Computed values

Within MACE-MPA-0 (machine-learned potential), NbW2Se6 (space group Cm) (remark: doubtful: it includes the strain energy of another functional's geometry) is found to have an energy of formation of -0.66 eV per atom.